Task: estimate the r2SCAN result for Sn₆ON₇ (R3m, rhombohedral).
Answer: lowest principal plasma energy 2.88 eV, Ep,mid/Ep,max of the three principal plasma energies 0.93, solar absorption efficiency of a flat surface 73 %, visible light transmittance of a film 10 nm thick 87 %, plasmonic FOM (−Re ε/Im ε) at 633 nm 0.00 and reflectance at 633 nm 15 %